Computed values

Q: What does r²SCAN+D3(BJ)-ATM give for a (001)-oriented surface of Ti-Nb-Pd compound Ti₂NbPd₈ in C2/m (18.0 Å thick)?
A: The surface energy per unit area is 2.16 J/m².